Compound, Space group, Theory, ΔE_f [eV/atom]
MnGa2, C2/m, r2SCAN+rVV10, -0.1
L10 PtV, -, DFT-r2SCAN, -0.6